crystal; space group; theory; vibrational contribution to the free energy at 50 K [meV/atom]; vibrational contribution to the free energy at 100 K [meV/atom]; vibrational contribution to the free energy at 200 K [meV/atom]; vibrational contribution to the free energy at 298 K [meV/atom]; vibrational contribution to the free energy at 600 K [meV/atom]; vibrational contribution to the free energy at 1000 K [meV/atom]
Ba3Fe2NbO9; P-3m1, no. 164; r²SCAN+U; 52; 50; 39; 20; -79; -268